crystal, system, theory, remark, "segregation energy at the most favourable site relative to the corresponding bulk CoSi₂ site, negative if bound [eV]"
S substituting for Co at the Σ9 (221)[1-10] symmetric tilt grain boundary in fluorite CoSi2, GB solute coverage = 0.79 atoms nm⁻², r2SCAN meta-GGA, not checked against measurements; the solute's site lies off the boundary plane, 0.02